[HSE06 ΔSCF on r²SCAN+rVV10 geometries] hydroxylated monoclinic HfO2(-111), with 2.3 terminal OH, 2.3 bridging OH and 2.3 H2O per nm², surface O atom (bonded to H and Hf, and to Al of the adsorbate; 0.2 Å below the adsorbate-free surface's top heavy atom) beside the adsorbed product of the step O-H* + AlMe3 → O-AlMe2* + CH4, coverage 0.76 per nm² (remark: its lab check passed, but had no case like this; the product may have lower forms): binding energy Eb of the oxygen 1s level with respect to the vacuum level of the surface without adsorbates (calibrated to one measured line) = 536.94 eV, ΔEB(O 1s) relative to the substrate line = 2.21 eV